Computed values

According to r2SCAN+rVV10, a surface N atom (bonded to 3 Ga, and to Al of the adsorbate; 0.1 Å above the adsorbate-free surface's top heavy atom; one of 2 alike) beside reacted AlMe3 (split into CH3Al (on Ga and N) and 2 × CH3 (on Ga)) on bare GaN(10-10) (coverage 1.01 per nm²) (remark: other products may be lower) has a smallest bonded N–Ga distance of 1.95 Å, a longest N–Ga bond of 2.03 Å and a d(N–Al_ads) of 1.88 Å.